[r²SCAN+rVV10] freestanding anatase (I41/amd) TiO₂ (101) slab with 6 cation layers, 2×1 cell, bare, doped with 1 Hf for Ti per 39 Å² cell, dopants in the second cation layer (remark: not checked against measurements): solution energy (taking up monoclinic HfO2 and giving off rutile TiO2) = 0.495 eV per Hf, change in the vacuum level difference across the slab relative to the undoped slab (surface closer to the dopants minus surface farther away) = 0.10 eV
[one-shot HSE06 on r²SCAN+rVV10 orbitals and geometries] a free-standing (100) film of 6 cation layers cut from polar orthorhombic (Pca21) ZrO2, polar axis c, 1×2 cell, bare, doped with 1 Hf for Zr per 51 Å² cell, dopants in the middle layers (remark: not checked against measurements; the doped film is only metastable): solution energy (taking up monoclinic HfO2 and giving off monoclinic ZrO2) = 0.024 eV per Hf